Cr2Al (P-3m1) by r²SCAN+rVV10 => density 5.45 g/cm³, cohesive energy 3.90 eV/atom, states at Fermi level 0.04 per eV per atom [experiment: Cr2Al (I4/mmm): density 5.633 g/cm³ (X-ray)]
Ba1 Ga2 Ge1 Te5 (Ima2, orthorhombic) by r²SCAN+rVV10 => density 5.49 g/cm³, energy above competing phases 25 meV/atom, cohesive energy 3.48 eV/atom